Simulation summary

We ran r2SCAN+rVV10 on TiSnWO7 [Cm] and found that its net magnetic moment μ is 0.00 μB/atom.

We ran r2SCAN on LaSc2N3 [Immm] and found that its net magnetic moment μ is 0.00 μB/atom.

We ran r2SCAN on Sc2GeSe5 [P-1] and found that its net magnetic moment μ is 0.00 μB/atom.

When Ag2Cu3O6 [P-1] is calculated with r2SCAN, the net magnetic moment μ is 0.00 μB/atom.

When Cs2PtI4Cl2 [C2/m] is calculated with r2SCAN, the net magnetic moment μ is 0.00 μB/atom.

We ran r2SCAN+rVV10 on PbCu2Se2 [Pnma] and found that its net magnetic moment μ is 0.00 μB/atom.

We ran r2SCAN on CoNi3Sn4 [P-3m1] and found that its net magnetic moment μ is 0.00 μB/atom.

We ran r2SCAN on Rh2ZrO5 [C2/c] and found that its net magnetic moment μ is 0.00 μB/atom.

When Cr2InAs3 [Pmn2_1] is calculated with r2SCAN+rVV10, the net magnetic moment μ is 0.00 μB/atom.

When ZnFeAuSe3 [P4/nmm] is calculated with r2SCAN+rVV10, the net magnetic moment μ is 0.00 μB/atom.

We ran r2SCAN on TiO2 [C2/c] and found that its net magnetic moment μ is 0.00 μB/atom.

We ran r2SCAN on Ba2Fe3IrAs4 [P4/nmm] and found that its net magnetic moment μ is 0.00 μB/atom.